We ran PBEsol on CaNiCu2 (R3m) and found that its volume per atom is 17.1 Å^3/atom.
When CdMgSeTe (R3m) (at 3 GPa) is calculated with r2SCANh, the computed min. direct gap is 2.130 eV.